{"compound": "amorphous InGaZnO4", "system": "O atom (bonded to 2 In and 1 Ga; 2.69 Å from the defect) at interstitial H (charge -1; as a hydroxyl; nearest metals Ga at 2.3 Å, In at 2.8 Å, In at 2.9 Å, In at 3.2 Å and In at 3.3 Å)", "method": "DFT-r2SCAN", "remark": "such values missed their lab check; a learned potential made the glass; it may ionize in a larger cell; metals trap two of the electrons, and in HSE06 such forms are almost never as stable as charge +1", "¹⁷O QCC (C_Q) [MHz]": 5.18, "electric field gradient asymmetry parameter": 0.39}
{"compound": "amorphous oxide with a metal composition of In:Ga:Zn = 1:1:4", "system": "O atom (bonded to 4 Zn; 3.40 Å from the defect) at an O vacancy (charge +2; the missing O was bonded to 1 In, 1 Ga and 2 Zn; nearest metals Zn at 1.7 Å, Zn at 2.1 Å, Ga at 2.3 Å, In at 2.7 Å and Zn at 3.1 Å)", "method": "DFT-r2SCAN", "remark": "such values missed their lab check; a learned potential made the glass", "¹⁷O QCC (C_Q) [MHz]": -2.48, "electric field gradient asymmetry parameter": 0.77}
{"compound": "amorphous oxide with a metal composition of In:Ga:Zn = 1:2:1", "system": "O atom (bonded to 2 Ga and 2 Zn; to 1 Ga and 3 Zn without the defect; 3.84 Å from the defect) at interstitial H (charge +1; as a hydroxyl; nearest metals Zn at 2.3 Å, Ga at 2.5 Å, In at 2.7 Å, Zn at 2.8 Å and Ga at 3.0 Å)", "method": "DFT-r2SCAN", "remark": "such values missed their lab check; a learned potential made the glass; includes a lasting rearrangement of the glass; the sign means little, as η is near 1", "¹⁷O QCC (C_Q) [MHz]": 2.31, "electric field gradient asymmetry parameter": 0.96}
{"compound": "amorphous In-Ga-Zn oxide (In:Ga:Zn = 5:1:6)", "system": "O atom (bonded to 2 In and 2 Zn; to 2 In and 1 Zn without the defect; 2.57 Å from the defect) at interstitial H (charge -1; as H on metal; nearest metals In at 1.9 Å, Zn at 1.9 Å, Zn at 3.0 Å, In at 3.1 Å and In at 3.3 Å)", "method": "DFT-r2SCAN", "remark": "such values missed their lab check; a learned potential made the glass; usually not the lowest form at this charge", "¹⁷O QCC (C_Q) [MHz]": 3.45, "electric field gradient asymmetry parameter": 0.75}
{"compound": "amorphous In-Zn oxide (In:Zn = 1:1)", "system": "O atom (bonded to 2 In and 2 Zn; 2.62 Å from the defect) at an O vacancy (charge +2; the missing O was bonded to 2 In and 2 Zn; nearest metals Zn at 2.3 Å, In at 2.5 Å, In at 2.7 Å, Zn at 3.1 Å and Zn at 3.2 Å)", "method": "HSE06 on r2SCAN geometries", "remark": "such values missed their lab check; a learned potential made the glass", "¹⁷O QCC (C_Q) [MHz]": 3.38}
{"compound": "amorphous In-Zn oxide (In:Zn = 1:3)", "system": "O atom (bonded to 2 In and 2 Zn at 1.97 to 2.17 Å), defect-free, quenched sample 1", "method": "DFT-r2SCAN", "remark": "such values missed their lab check; a learned potential made the glass", "¹⁷O QCC (C_Q) [MHz]": -1.40, "electric field gradient asymmetry parameter": 0.84}
{"compound": "amorphous oxide with a metal composition of In:Ga:Zn = 4:2:3", "system": "O atom (bonded to 3 In; 3.61 Å from the defect) at an O vacancy (charge 0; the missing O was bonded to 3 In and 1 Zn; nearest metals In at 1.7 Å, In at 2.1 Å, Zn at 2.4 Å, In at 2.7 Å and Zn at 3.1 Å)", "method": "DFT-r2SCAN", "remark": "such values missed their lab check; a learned potential made the glass; it may ionize in a larger cell", "¹⁷O QCC (C_Q) [MHz]": 4.37, "electric field gradient asymmetry parameter": 0.59}
{"compound": "amorphous oxide with a metal composition of In:Ga:Zn = 3:2:1", "system": "O atom (bonded to 2 In and 1 Ga; 2.44 Å from the defect) at an O vacancy (charge 0; the missing O was bonded to 2 In and 1 Ga; nearest metals In at 1.8 Å, In at 2.3 Å, Ga at 2.6 Å, Ga at 3.0 Å and Ga at 3.3 Å)", "method": "DFT-r2SCAN", "remark": "such values missed their lab check; a learned potential made the glass; it may ionize in a larger cell", "¹⁷O QCC (C_Q) [MHz]": 5.15, "electric field gradient asymmetry parameter": 0.48}